crystal, space group, case, theory, remark, eigenvalue of A(²⁹Si) closest to zero [MHz], ²⁹Si principal hyperfine coupling constant (intermediate in magnitude) [MHz], largest-magnitude principal component of A(²⁹Si) [MHz]
diamond cubic silicon, Fd-3m, "interstitial rhenium atom, charge 0, spin 1/2, about D2 symmetry, nucleus: Si with 4 Si at 2.35 to 2.39 Å and 1 Re at 2.72 Å, 2.72 Å from the atom with the most spin, mean of 2 alike, the lower in isotropic coupling's size of 2 such", HSE06, "sensitive to the k-mesh; rough, as it's sensitive to the k-mesh; the isotropic part lacks core polarization", 11.7, 13.3, 14.0